DFT results

MoN (space group Pnma), He trapped at a vacancy of N
functional: PBEsol on rescaled r2SCAN geometries
remark: not checked against measurements
log10 of the vacancy concentration per host atom required to trap 50% of the He at 100 °C: -19.0
log10 of the vacancy concentration per host atom required to trap 50% of the He at 400 °C: -11.0
log10 of the vacancy concentration per host atom required to trap 50% of the He at 800 °C: -7.3

tantalum mononitride (space group No. 189), He bound to the N vacancy
functional: RPBE on rescaled r2SCAN geometries
remark: not checked against measurements
log10 of the vacancy concentration per host atom required to trap 50% of the He at 100 °C: -14.5
log10 of the vacancy concentration per host atom required to trap 50% of the He at 400 °C: -8.2
log10 of the vacancy concentration per host atom required to trap 50% of the He at 800 °C: -5.2

niobium trialuminide (space group No. 139), He bound to the Al vacancy, lowest-energy Al site
functional: r2SCAN+rVV10 on rescaled r2SCAN geometries
remark: not checked against measurements
log10 of the vacancy concentration per host atom required to trap 50% of the He at 100 °C: -33.8
log10 of the vacancy concentration per host atom required to trap 50% of the He at 400 °C: -19.2
log10 of the vacancy concentration per host atom required to trap 50% of the He at 800 °C: -12.4